surface reaction N₂H₄* → NH₂NH* + H* over Rh(211) in the presence of 1.7 adsorbed acac groups per nm², 1.78 nm² cell, acac: acetylacetonate
functional: harmonic transition-state theory on RPBE//rev-vdW-DF2
log10 of the rate constant of the forward reaction in s⁻¹ at 200 °C: 6.1
log10 of the rate constant of the forward reaction in s⁻¹ at 300 °C: 7.5
log10 of the rate constant of the forward reaction in s⁻¹ at 400 °C: 8.4
log10 of the reverse reaction rate per site in s⁻¹ at unit coverages and 300 °C: 5.4